First-principles data

GAM run on Cd5Sn3Se8 (No. 166) finished: density of electronic states g(E) within roughly 0.4 eV on either side of the Fermi level = 0.155 states/eV per atom
r²SCAN run on D019 MoCo3 (No. 194), cadmium substitutional on molybdenum (Cd_Mo), 1 out of 6 finished: density of electronic states g(E) within roughly 0.4 eV on either side of the Fermi level = 0.884 states/eV per atom, DOS spin polarization near EF = -26.71 %, total spin moment per cell = 16.06 Bohr magnetons, largest single-site spin moment (m_max) = 1.375 Bohr magnetons
WC run on Mg6YTi (No. 123), lanthanum substitutional on yttrium (La_Y), 1 out of 4 finished: density of electronic states g(E) within roughly 0.4 eV on either side of the Fermi level = 0.832 states/eV per atom, DOS spin polarization near EF = 2.49 %, total spin moment per cell = 8.296 Bohr magnetons, largest single-site spin moment (m_max) = 1.310 Bohr magnetons
optB88-vdW run on Hf3Co2Zn3 (P31m), Ni substituting for Co, 1 in 6 finished: density of electronic states g(E) within roughly 0.4 eV on either side of the Fermi level = 0.672 states/eV per atom
optB88-vdW run on Cu2GeS3 (Imm2), Pt substituting for Ge, 1 in 5 finished: density of electronic states g(E) within roughly 0.4 eV on either side of the Fermi level = 0.272 states/eV per atom
GGA-PBEsol run on Y3Ir2Pd (No. 65), neutral palladium antisite on the iridium site (Pd_Ir), 24-atom supercell finished: density of electronic states g(E) within roughly 0.4 eV on either side of the Fermi level = 0.474 states/eV per atom
r²SCAN run on CaPt3B (No. 187), neutral hydrogen in an interstitial position (H_i), 30-atom supercell finished: density of electronic states g(E) within roughly 0.4 eV on either side of the Fermi level = 0.227 states/eV per atom
HISS run on Ti4ZnN3 (P63/mmc), Al substituting for Zn, 12.5% Al finished: density of electronic states g(E) within roughly 0.4 eV on either side of the Fermi level = 0.315 states/eV per atom